DFT results

formula & symmetry & system & functional & calculated E$_{gap}$ [eV] \\
\hline
monoclinic Br3 Cl1 Cs1 In1 Rb2 & Pm & (001) plane strained biaxially by -0.8% & TASK & 5.13 \\
cubic Ba2 O6 Sn1 Ti1 & Fm$\bar{3}$m & at 1.5 GPa & CAM-B3LYP & 7.92 \\
trigonal As3 In6 N1 P2 & P3m1 & - & LC-ωPBE & 3.87 \\
monoclinic Al1 In2 P2 Sb1 & Cm & - & AK13 & 1.34 \\